{"formula": "Mn3FeZn2Al2", "sg": "Fmmm", "xc": "PBEsol", "polycrystalline longitudinal sound velocity [km/s]": 6.061, "polycrystalline shear wave velocity [km/s]": 3.418, "θD from the mean sound velocity [K]": 487.0}
{"formula": "As5In6P", "sg": "No. 21", "case": "+1% biaxial strain in the (100) plane", "xc": "GFN1-xTB (tight binding)", "cell volume per atom [Å³ per atom]": 28.0}